{"compound": "underdense amorphous InGaZnO4 of density 5.24 g/cm³", "system": "O atom (bonded to 2 In and 1 Ga; to 2 In and 2 Ga without the defect; 3.84 Å from the defect) at interstitial H (charge -1; as H on metal; nearest metals Zn at 1.6 Å, Zn at 1.7 Å, Ga at 3.0 Å, In at 3.1 Å and Zn at 3.1 Å)", "method": "r2SCAN", "remark": "not checked against measurements; a learned potential made the glass; usually not the lowest form at this charge; includes a lasting rearrangement of the glass; without the cell's charged background, about 0.2 eV higher per unit of positive charge; with the core hole its sign may differ", "initial-state O 1s binding-energy shift (relative to its element's mean in the defect-free film) [eV]": -0.19, "initial-state O 1s binding-energy shift (relative to the same atom without the defect) [eV]": -0.39}